According to DFT-HSE06, CaCu3Ge4O12 (No. 204) has a calculated band gap of 3.84 eV.